* trigonal Ti₂NiAl₃ (#156): PET-OMat-S (machine-learned potential) bulk modulus 99 GPa
* tetragonal MoGeP (#129): HSE06 hybrid DFT bulk modulus 185 GPa
* trigonal SrMgO₂ (#152): HSE06 hybrid DFT bulk modulus 94 GPa
* K2AlH5 (P4/mmm): PET-OMAD-S (machine-learned potential) bulk modulus 19 GPa
* trigonal Ga₆PSb₅ (#156): PET-MAD-S 1.6 (machine-learned potential) bulk modulus 52 GPa
* tetragonal La₂ZnO₄ (#139): HSE06 hybrid DFT bulk modulus 134 GPa
* trigonal Pb₂SnSTe₂ (#156): DFT (PBEsol) bulk modulus 49 GPa
* cubic HfAuAgZn (#216): WC bulk modulus 155 GPa
* rhombohedral InAl₄Sb₅ (#160): PET-OMat-S (machine-learned potential) bulk modulus 45 GPa
* rhombohedral Te₂P₂S (#166): rVV10 bulk modulus 40 GPa
* cubic Sc₆Al₂O (#225): DFT (PBEsol) bulk modulus 84 GPa
* tetragonal Mg₂SiGeP₄ (#82): DFT (PBEsol) bulk modulus 72 GPa
* Mg4Pt2InAl (P-6m2): HSE06 hybrid DFT bulk modulus 93 GPa
* tetragonal In₂SbSe (#123): DFT (PBEsol) bulk modulus 59 GPa
* tetragonal CuGaCl₄ (#82): DFT (PBEsol) bulk modulus 8 GPa
* rhombohedral In₂Ga₃Sb₃As₂ (#160): DFT (PBEsol) bulk modulus 52 GPa
* cubic ruthenium ditelluride (RuTe₂) (#205), external pressure of 1 GPa: DFT (PBEsol) bulk modulus 137 GPa
* Mn2Ni3Cu (P4/mmm): r2SCAN meta-GGA bulk modulus 159 GPa
* hexagonal YRh₃Ga₂ (#191): PET-OMAD-S (machine-learned potential) bulk modulus 157 GPa
* monoclinic RbCrTeS (#8): PET-OMat-S (machine-learned potential) bulk modulus 39 GPa
* rhombohedral Ba₄As₂BrI (#166): DFT-LDA bulk modulus 33 GPa
* cubic HfCo₃B (#221): MACE-MPA-0 (machine-learned potential) bulk modulus 210 GPa
* trigonal CsIrS₂ (#164): PET-MAD-S 1.6 (machine-learned potential) bulk modulus 71 GPa
* tetragonal Ta₃NbRh₄ (#139): DFT (PBEsol) bulk modulus 257 GPa